Compound & Symmetry & System & Method & Remark & Formation energy E_f of the most favorable swap defect between two different elements [eV] \\
\hline
monoclinic Sc3AsTe3 & No. 11 & - & DFT (r2SCAN) & another defect is cheaper & 0.80 \\
trigonal CoFe5 & No. 164 & elements: metals & DFT (r2SCAN) & - & -0.08 \\
tetragonal MgAg2SiTe4 & No. 82 & elements: metals & DFT (r2SCAN) & - & 0.22 \\
Y3Zn11 & Immm & - & DFT (r2SCAN) & - & 2.16 \\
La2Ru3Ga9 & Cmcm & - & DFT (r2SCAN) & - & 1.20 \\
half-Heusler CuMgSb & - & elements: metals & DFT (r2SCAN) & - & 2.29 \\
antiperovskite CuFe3N & - & - & DFT (r2SCAN) & - & 0.14 \\
cubic HfAu3Te4 & No. 215 & - & DFT (r2SCAN) & - & 1.52 \\